DFT results

beta-gallium oxide, point defect Au_Ga, 6-coordinate Ga site, mean Ga–O bond length 2.00 Å, spin-only moments 1 μB (charge -1) and 0 μB (charge -2) | HSE06 (remark: it has rearranged away from the named sites; a lower electronic state was found; one vibration describes it poorly; the host also self-traps holes; such barriers missed their lab check, and real ones can be far lower) | classical barrier for hole capture at charge state -2 (configuration-coordinate diagram): 2.09 eV | nonradiative hole capture barrier in the Marcus approximation, charge state -2 before capture: 0.48 eV
monoclinic hafnium oxide [P21/c, monoclinic], C_O–V_O complex, on O bonded to 4 Hf at 2.20 Å on average and O bonded to 4 Hf at 2.20 Å on average, magnetization 1 μB per cell at charge -1 and 0 μB per cell at charge -2, not the lowest-energy form at charge -1 | HISS (remark: such barriers missed their lab check, and real ones can be far lower) | classical barrier for electron capture at charge state -1 (configuration-coordinate diagram): 0.10 eV | nonradiative electron capture barrier in the Marcus approximation, charge state -1 before capture: 0.08 eV
gallium nitride (GaN), Be_Ga–F_N complex, M_tot = 1 μ_B at q = 0, M_tot = 0 μ_B at q = -1 | DD-r²SCAN (remark: one charge is never the lowest (negative U); from an extrapolated curve; such barriers missed their lab check, and real ones can be far lower) | classical barrier for hole capture at charge state -1 (configuration-coordinate diagram): 1.06 eV
β-silicon nitride, Ge_Si–P_Si complex, net magnetization 0 μB (q = -1), 1 μB (q = -2), metastable geometry for q = -2 | HISS (remark: it has rearranged away from the named sites; one charge is never the lowest (negative U); such barriers missed their lab check, and real ones can be far lower) | classical barrier for electron capture at charge state -1 (configuration-coordinate diagram): 0.18 eV
bixbyite indium oxide [Ia-3, cubic], N_O–H_i complex, net magnetization 1 μB (q = +1), 0 μB (q = 0), metastable geometry for q = +1 | r2SCAN (remark: one charge is never the lowest (negative U); such barriers missed their lab check, and real ones can be far lower) | classical barrier for electron capture at charge state +1 (configuration-coordinate diagram): 0.12 eV
ordered Hf0.5Zr0.5O2 [Pc, monoclinic], point defect Fe_Hf, M_tot = 5 μ_B at q = -1, M_tot = 4 μ_B at q = -2 | DD-r²SCAN (remark: the host also self-traps holes; such barriers missed their lab check, and real ones can be far lower) | classical barrier for hole capture at charge state -2 (configuration-coordinate diagram): 2.36 eV | nonradiative hole capture barrier in the Marcus approximation, charge state -2 before capture: 2.01 eV
rutile titanium dioxide, point defect Co_Ti, net magnetization 1 μB (q = 0), 2 μB (q = -1), metastable geometry for q = -1 | HISS (remark: the same atoms are lower as another defect; a lower electronic state was found; depends on the cell's size; from an extrapolated curve; such barriers missed their lab check, and real ones can be far lower) | classical barrier for electron capture at charge state 0 (configuration-coordinate diagram): 1.00 eV
A-type lanthanum oxide, point defect Bi_La, M_tot = 0 μ_B at q = +2, M_tot = 1 μ_B at q = +1 | r2SCAN (remark: one charge is never the lowest (negative U); one vibration describes it poorly; the host also self-traps holes; from an extrapolated curve; such barriers missed their lab check, and real ones can be far lower) | classical barrier for hole capture at charge state +1 (configuration-coordinate diagram): 0.14 eV | nonradiative hole capture barrier in the Marcus approximation, charge state +1 before capture: 0.04 eV
silicon (Si), Sb_Si–C_i complex, M_tot = 0 μ_B at q = +1, M_tot = 1 μ_B at q = 0 | r2SCAN (remark: from an extrapolated curve; such barriers missed their lab check, and real ones can be far lower) | classical barrier for hole capture at charge state 0 (configuration-coordinate diagram): 0.10 eV
alpha-alumina [R-3c, rhombohedral], point defect Be_Al, M_tot = 1 μ_B at q = 0, M_tot = 0 μ_B at q = -1 | HISS (remark: from an extrapolated curve; such barriers missed their lab check, and real ones can be far lower) | classical barrier for hole capture at charge state -1 (configuration-coordinate diagram): 0.01 eV
4H-SiC [P63mc], B on Si's site next to Mg on Si's site, on the quasi-cubic site of Si and the quasi-cubic site of Si, net spin 2 μB at charge -1 and 1 μB at charge -2 | DD-r²SCAN (remark: the spin is unsure; from an extrapolated curve; such barriers missed their lab check, and real ones can be far lower) | classical barrier for electron capture at charge state -1 (configuration-coordinate diagram): 2.35 eV | classical barrier for hole capture at charge state -2 (configuration-coordinate diagram): 0.76 eV
C-type yttrium oxide, point defect Ge_Y, 6-coordinate Y site, mean Y–O bond length 2.28 Å, spin-only moments 1 μB (charge 0) and 0 μB (charge -1) | DD-r²SCAN (remark: one charge is never the lowest (negative U); one vibration describes it poorly; such barriers missed their lab check, and real ones can be far lower) | classical barrier for electron capture at charge state 0 (configuration-coordinate diagram): 0.62 eV | nonradiative electron capture barrier in the Marcus approximation, charge state 0 before capture: 0.26 eV